Calculated properties

wurtzite GaN, rhenium at the gallium position (ReGa) by r²SCAN with HSE06 band edges (remark: spin-orbit coupling matters here, and is left out; less sure for a partly filled d or f shell; an unsure finite-size correction; the host's gap may be too narrow) → charge-state transition level (3+/2+) referenced to the VBM 0.54 eV, charge-state transition level (3+/2+) under the CBM 2.68 eV